DFT results

($\bar{1}$11) surface of monoclinic ZrO$_2$, originally clean, then F-substituted (O replaced by 2 F, 3.0 per nm²), recoil ejection of Zr from the surface, θ = 0° kick along the outward normal to Zr, anchored by 4 Zr-O and 3 Zr-F bonds, 1.76 Å below the highest atom, 1.33 nm² cell, 0 K by RPBE on r2SCAN geometries (remark: not checked against measurements; the free atom's calculated spin isn't the real one's) → frozen-atom removal energy (to take neutral Zr far away with every atom frozen) 22.92 eV
fluorinated anatase TiO2(001), with 4.7 terminal F per nm², recoil ejection of TiF from the surface, TiF launched as a whole along the outward normal, its Ti having 4 bonds to surface O and lying 1.45 Å below the outermost atom, 1.28 nm² surface cell, T = 0 K by r2SCAN+rVV10 on r2SCAN geometries (remark: not checked against measurements) → frozen-atom removal energy (to take neutral TiF far away with every atom frozen) 16.89 eV
HfO$_2$($\bar{1}$11) in its monoclinic phase, terminated by 2.3 terminal and 2.3 bridging OH per square nanometre, with HCl then added at 0.8 per square nanometre, recoil ejection of H2O from the surface, H$_2$O launched as a whole along the outward normal, its O having 1 bond to surface Hf and lying 0.59 Å below the outermost atom, 1.31 nm² surface cell, T = 0 K by PBEsol on r2SCAN geometries (remark: not checked against measurements) → frozen-atom removal energy (to take neutral H2O far away with every atom frozen) 1.80 eV
clean Al(111) + 1.2 F/nm², recoil ejection of AlF from the surface, center-of-mass impulse on AlF along the outward normal, with its Al atom 1.69 Å below the highest atom and 6 Al-Al bonds to the substrate, cell area 0.83 nm², T = 0 K by r2SCAN+rVV10 on r2SCAN geometries (remark: the same calculation in r2SCAN missed its lab check on differences between elements' cohesive energies) → frozen-atom removal energy (to take neutral AlF far away with every atom frozen) 2.48 eV
initially bare cubic TaN(100), then modified (added O: 5.2 per nm²), recoil ejection of N from the surface, kick along the outward normal to the N atom, which has 3 N-Ta bonds to the surface and lies 0.81 Å below the highest atom, 0.77 nm² cell at 0 K by r2SCAN+rVV10 on r2SCAN geometries (remark: not checked against measurements; r2SCAN probably overstates the slab's magnetism) → frozen-atom removal energy (to take neutral N far away with every atom frozen) 8.18 eV
β-Si$_3$N$_4$(0001) surface with 6.0 NH$_2$/nm² and 6.0 NH/nm², recoil ejection of N from the surface, outward normal impulse on the nitrogen atom, bound to the surface via 3 silicon neighbors and recessed 2.10 Å from the highest atom, 1.50 nm² simulation cell at 0 K by HSE06 on r2SCAN geometries (remark: not checked against measurements) → frozen-atom removal energy (to take neutral N far away with every atom frozen) 11.62 eV
initially bare TiN(100), then modified (added Cl: 11.2 per nm²), recoil ejection of TiCl from the surface, kick along the outward normal to the group TiCl as a whole, which has 1 Ti-N and 4 Ti-Cl bonds to the surface and whose Ti lies 2.28 Å below the highest atom, 0.71 nm² cell at 0 K by RPBE on r2SCAN geometries (remark: not checked against measurements) → frozen-atom removal energy (to take neutral TiCl far away with every atom frozen) 7.45 eV
clean Mo(110) + 21.5 H/nm², recoil ejection of MoH from the surface, MoH incl. shared ligands, outward surface-normal kick, 10 Mo-Mo, 3 Mo-H, 1 H-Mo surface bonds, Mo 1.17 Å below the top atom, 0.84 nm² cell, 0 K by PBEsol on r2SCAN geometries (remark: the same calculation in r2SCAN missed its lab check on differences between elements' cohesive energies) → frozen-atom removal energy (to take neutral MoH far away with every atom frozen) 10.62 eV
Si(100)-(2×1), with one OH and one H on each dimer, and every OH on the same side of the row, recoil ejection of Si from the surface, kick along the outward normal to the Si atom, which has 4 Si-Si bonds to the surface and lies 3.26 Å below the highest atom, 1.18 nm² cell at 0 K by r2SCAN+rVV10 on r2SCAN geometries (remark: the same calculation in r2SCAN missed its lab check on differences between elements' cohesive energies) → frozen-atom removal energy (to take neutral Si far away with every atom frozen) 9.18 eV
Ge(111), with one H on each top Ge atom, recoil ejection of H from the surface, kick along the outward normal to the H atom, which has 1 H-Ge bond to the surface and is outermost, 1.25 nm² cell at 0 K by DFT-r2SCAN (remark: this method missed its lab check on differences between elements' cohesive energies) → frozen-atom removal energy (to take neutral H far away with every atom frozen) 3.16 eV
originally bare, Si–O–Si-bridged α-quartz SiO$_2$(0001) to which HF has been added at 7.0 per nm², recoil ejection of H2O from the surface, kick to the intact H$_2$O along the outward normal, no covalent anchoring, O sitting 0.60 Å lower than the highest atom, cell area 1.44 nm², 0 K by DFT-r2SCAN (remark: not checked against measurements) → frozen-atom removal energy (to take neutral H2O far away with every atom frozen) 0.80 eV
bare Ru(10-10), recoil ejection of Ru from the surface, kick 25° from the outward normal at a random open azimuth to the Ru atom, which has 8 Ru-Ru bonds to the surface and is outermost, 0.92 nm² cell at 0 K by r2SCAN+rVV10 on r2SCAN geometries (remark: the same calculation in r2SCAN missed its lab check on differences between elements' cohesive energies; r2SCAN probably overstates the slab's magnetism) → frozen-atom removal energy (to take neutral Ru far away with every atom frozen) 8.08 eV